Computed values

When Sr$_3$Ag$_4$Ga$_4$ intermetallic (space group Immm) is calculated with DFT-r2SCAN, the first-neighbor distance r(Ga–Ga) is 2.54 Å, the Ag–Ga nearest-neighbor distance is 2.60 Å, the Sr–Ag nearest-neighbor distance is 3.39 Å and the Sr–Ga nearest-neighbor distance is 3.43 Å.
When Ca2Zn6Sn3 (space group P-62m) is calculated with DFT-r2SCAN, the first-neighbor distance r(Zn–Zn) is 2.49 Å, the Zn–Sn nearest-neighbor distance is 2.66 Å and the Ca–Sn nearest-neighbor distance is 3.32 Å.
When SrNiGa$_4$ intermetallic (space group Cmcm) is calculated with DFT-r2SCAN, the Ni–Ga nearest-neighbor distance is 2.34 Å, the first-neighbor distance r(Ga–Ga) is 2.58 Å and the Sr–Ga nearest-neighbor distance is 3.11 Å.
When the barium magnesium hydride Ba$_4$Mg$_3$H$_{14}$ (space group P$\bar{6}$2m) is calculated with DFT-r2SCAN, the Mg–H nearest-neighbor distance is 1.88 Å and the Ba–H nearest-neighbor distance is 2.57 Å.
When Ti3N2 (space group P-3m1) is calculated with DFT-r2SCAN, the Ti–N nearest-neighbor distance is 2.06 Å.
When the strontium palladium gallium silicide Sr$_2$Pd$_4$GaSi$_3$ (space group P$\bar{4}$m2) is calculated with DFT-r2SCAN, the Pd–Si nearest-neighbor distance is 2.48 Å, the Pd–Ga nearest-neighbor distance is 2.54 Å and the Sr–Pd nearest-neighbor distance is 3.28 Å.
When Sr$_2$Ca$_2$Au$_3$ intermetallic (space group R$\bar{3}$m) is calculated with DFT-r2SCAN, the Ca–Au nearest-neighbor distance is 3.11 Å and the Sr–Au nearest-neighbor distance is 3.18 Å.
When Ca$_2$SiO$_4$ (space group P2$_1$/m) is calculated with DFT-r2SCAN, the Si–O nearest-neighbor distance is 1.62 Å and the Ca–O nearest-neighbor distance is 2.29 Å.
When K3Rh2IrSe6 (space group C2/m) is calculated with DFT-r2SCAN, the Ir–Se nearest-neighbor distance is 2.53 Å, the Rh–Se nearest-neighbor distance is 2.54 Å and the K–Se nearest-neighbor distance is 3.23 Å.
We ran r2SCAN+U+rVV10 on Cs$_4$CuSb$_2$Br$_{12}$ (space group C2/m) and found that its Cu–Br nearest-neighbor distance is 2.51 Å, its Sb–Br nearest-neighbor distance is 2.64 Å and its Cs–Br nearest-neighbor distance is 3.77 Å.
We ran DFT-r2SCAN on PdAu$_5$Zn$_4$ intermetallic (space group P4/mmm) and found that its Au–Zn nearest-neighbor distance is 2.66 Å and its Pd–Au nearest-neighbor distance is 2.80 Å.
We ran DFT-r2SCAN on Mn2Zn6Ga (space group Fmmm) and found that its first-neighbor distance r(Zn–Zn) is 2.63 Å and its Mn–Ga nearest-neighbor distance is 2.67 Å.
We ran DFT-r2SCAN on the lanthanum nickel gold germanide La$_2$Ni$_3$AuGe$_4$ (space group P$\bar{4}$m2) and found that its Ni–Ge nearest-neighbor distance is 2.39 Å, its Au–Ge nearest-neighbor distance is 2.56 Å and its La–Ge nearest-neighbor distance is 3.21 Å.
We ran r2SCAN+rVV10 on C3H5N3S (space group P21/c) and found that its H–N nearest-neighbor distance is 1.03 Å, its C–H nearest-neighbor distance is 1.09 Å, its C–N nearest-neighbor distance is 1.29 Å and its C–S nearest-neighbor distance is 1.75 Å.
When FeTeS (space group Pmn2$_1$) is calculated with DFT-r2SCAN, the Fe–S nearest-neighbor distance is 2.26 Å and the Fe–Te nearest-neighbor distance is 2.48 Å.
We ran r2SCAN+rVV10 on CoCrTe2 (space group P21/c) and found that its first-neighbor distance r(Co–Co) is 2.34 Å, its Co–Te nearest-neighbor distance is 2.56 Å and its Co–Cr nearest-neighbor distance is 2.71 Å.
When Pt$_2$Ag$_2$Au$_3$ intermetallic (space group C2/m) is calculated with DFT-r2SCAN, the first-neighbor distance r(Pt–Pt) is 2.75 Å, the Ag–Au nearest-neighbor distance is 2.82 Å and the first-neighbor distance r(Au–Au) is 2.84 Å.
We ran r2SCAN+rVV10 on the yttrium copper bromide Y$_6$CuBr$_{10}$ (space group P$\bar{1}$) and found that its Y–Cu nearest-neighbor distance is 2.65 Å and its Y–Br nearest-neighbor distance is 2.80 Å.
When monoclinic TlGaS$_2$ is calculated with r2SCAN+rVV10, the Ga–S nearest-neighbor distance is 2.27 Å and the Tl–S nearest-neighbor distance is 3.23 Å.
We ran r2SCAN+U on the lithium nickel fluoride LiNiF$_4$ (space group P2$_1$/c) and found that its Ni–F nearest-neighbor distance is 1.79 Å and its Li–F nearest-neighbor distance is 1.99 Å.
When C$_{12}$H$_{16}$O$_3$S (space group P2$_1$) is calculated with r2SCAN+rVV10, the C–H nearest-neighbor distance is 1.08 Å, the first-neighbor distance r(C–C) is 1.39 Å, the C–O nearest-neighbor distance is 1.41 Å and the O–S nearest-neighbor distance is 1.50 Å.
We ran DFT-r2SCAN on KBa$_4$(BO$_3$)$_3$ (space group Ama2) and found that its B–O nearest-neighbor distance is 1.36 Å, its Ba–O nearest-neighbor distance is 2.69 Å and its K–O nearest-neighbor distance is 2.81 Å.
When Pd$_{12}$GaSn$_3$ intermetallic (space group P4/mmm) is calculated with DFT-r2SCAN, the Pd–Ga nearest-neighbor distance is 2.73 Å, the first-neighbor distance r(Pd–Pd) is 2.73 Å and the Pd–Sn nearest-neighbor distance is 2.81 Å.
When HgPuH2Cl8 (space group P-1) is calculated with r2SCAN+rVV10, the H–Cl nearest-neighbor distance is 1.32 Å, the Pu–Cl nearest-neighbor distance is 2.56 Å and the Hg–Cl nearest-neighbor distance is 2.61 Å.
When KGdZnTe3 (space group Cmcm) is calculated with r2SCAN+rVV10, the Zn–Te nearest-neighbor distance is 2.63 Å, the Gd–Te nearest-neighbor distance is 3.10 Å and the K–Te nearest-neighbor distance is 3.53 Å.
We ran r2SCAN+rVV10 on the cesium rubidium calcium chloride CsRb$_2$CaCl$_5$ (space group Immm) and found that its Ca–Cl nearest-neighbor distance is 2.61 Å, its Rb–Cl nearest-neighbor distance is 3.20 Å and its Cs–Cl nearest-neighbor distance is 3.79 Å.
When Zn$_4$MnSe$_4$S (space group Imm2) is calculated with DFT-r2SCAN, the Zn–S nearest-neighbor distance is 2.35 Å, the Mn–S nearest-neighbor distance is 2.41 Å and the Zn–Se nearest-neighbor distance is 2.45 Å.
We ran r2SCAN+rVV10 on the lithium barium scandium chloride LiBaScCl$_6$ (space group P$\bar{3}$1c) and found that its Sc–Cl nearest-neighbor distance is 2.49 Å, its Li–Cl nearest-neighbor distance is 2.54 Å and its Ba–Cl nearest-neighbor distance is 3.06 Å.
When the silver copper fluoride Ag$_4$CuF$_7$ (space group C2/m) is calculated with DFT-r2SCAN, the Cu–F nearest-neighbor distance is 1.91 Å and the Ag–F nearest-neighbor distance is 2.25 Å.
When Mg3TiPd12 (space group P4/mmm) is calculated with DFT-r2SCAN, the first-neighbor distance r(Pd–Pd) is 2.72 Å, the Ti–Pd nearest-neighbor distance is 2.72 Å and the Mg–Pd nearest-neighbor distance is 2.77 Å.
When AgAsOSe (space group P2$_1$) is calculated with DFT-r2SCAN, the As–O nearest-neighbor distance is 1.79 Å, the As–Se nearest-neighbor distance is 2.44 Å and the Ag–Se nearest-neighbor distance is 2.57 Å.
When the cesium sodium manganese fluoride Cs$_2$NaMnF$_6$ (space group I4/mmm) is calculated with r2SCAN+U, the Mn–F nearest-neighbor distance is 1.88 Å, the Na–F nearest-neighbor distance is 2.31 Å and the Cs–F nearest-neighbor distance is 3.06 Å.